CCSD(T) embedded in RPA+ predicts that migration of the lithium interstitial in HfO<sub>2</sub> (polar orthorhombic, q = +1) (remark: this method missed its lab check) has a migration energy E<sub>m</sub> parallel to [0 0 1] of 1.17 eV.